Simulation summary

Formula; Symmetry; System; Method; Remark; ⁶⁷Zn electric quadrupole coupling e²qQ/h [MHz]; N↑ − N↓ in the atom's Voronoi cell [electrons]
zincite (zinc(II) oxide); -; N_O, charge +2, spin 1/2, about Cs symmetry, nucleus: Zn with 2 O at 1.91 Å, 1 N at 1.93 Å and 2 Zn at 2.75 Å, 1.93 Å from the atom with the most spin; PBEsol on HSE06 geometries; this charge is never the stable one; 45.8; 0.008
InGaZnO4; P2/m; Fe on Ga's site, Ga and Zn ordered in rows, charge 0, spin 5/2, about Cs symmetry, nucleus: Zn with 4 O at 1.97 to 2.00 Å, 3.32 Å from the atom with the most spin, mean of 2 alike; r2SCAN on HSE06 geometries; -; -5.29; 0.010
diamond cubic elemental silicon; -; Zn_Si–In_Si, charge 0, spin 1/2, about Cs symmetry, nucleus: Zn with 3 Si at 2.32 to 2.38 Å and 1 In at 2.89 Å, part of the defect, 2.38 Å from the atom with the most spin; PBEsol on HSE06 geometries; the cell is far too small for this state; 56.4; 0.056